According to DD-r2SCAN, an As dopant on a Si site (As<sub>Si</sub>) in β-silicon nitride (net magnetization 1 μB (q = -4), 0 μB (q = -5)) (remark: it has rearranged away from the named sites; one charge is never the lowest (negative U); an unsure charge correction; the carrier changes its orbital on the way; such barriers missed their lab check, and real ones can be far lower) has a classical capture barrier from the configuration-coordinate curves (electron capture at charge -4) of 0.05 eV and a Marcus capture barrier (electron capture at charge -4) of 0.01 eV.
According to r2SCAN, an Au dopant on a Ga site (Au<sub>Ga</sub>) in gallium nitride (net magnetization 3 μB (q = +1), 2 μB (q = 0)) (remark: from an extrapolated curve; such barriers missed their lab check, and real ones can be far lower) has a classical capture barrier from the configuration-coordinate curves (electron capture at charge +1) of 1.67 eV and a classical capture barrier from the configuration-coordinate curves (hole capture at charge 0) of 0.00 eV.
According to r2SCAN, an Au dopant on a Hf site (Au<sub>Hf</sub>) in monoclinic hafnium oxide [P2<sub>1</sub>/c] (net magnetization 0 μB (q = +1), 1 μB (q = 0), metastable geometry for q = 0) (remark: one charge is never the lowest (negative U); from an extrapolated curve; such barriers missed their lab check, and real ones can be far lower) has a classical capture barrier from the configuration-coordinate curves (electron capture at charge +1) of 1.45 eV.
At the r2SCAN level, a vanadium dopant on a Si site in 4H-silicon carbide [P6<sub>3</sub>mc] (at the k site of Si, total magnetic moment 1 μ_B for q = 0 and 2 μ_B for q = -1) (remark: such barriers missed their lab check, and real ones can be far lower) shows a classical capture barrier from the configuration-coordinate curves (electron capture at charge 0) of 0.23 eV, a Marcus capture barrier (electron capture at charge 0) of 0.21 eV, a classical capture barrier from the configuration-coordinate curves (hole capture at charge -1) of 1.65 eV and a Marcus capture barrier (hole capture at charge -1) of 1.55 eV.
According to HSE06, Cd on Si's site in alpha-quartz SiO2 [P3221] (net spin 4 μB at charge +2 and 3 μB at charge +1, in a metastable form at charge +1) (remark: the same atoms are lower as another defect; the spin is unsure; the carrier changes its orbital on the way; such barriers missed their lab check, and real ones can be far lower) has a classical capture barrier from the configuration-coordinate curves (hole capture at charge +1) of 0.22 eV.
At the r2SCAN level, Cu at an interstitial site (Cu<sub>i</sub>) in silicon (net magnetization 0 μB (q = +1), 1 μB (q = 0)) (remark: depends on the cell's size; such barriers missed their lab check, and real ones can be far lower) shows a classical capture barrier from the configuration-coordinate curves (electron capture at charge +1) of 0.55 eV and a Marcus capture barrier (electron capture at charge +1) of 0.38 eV.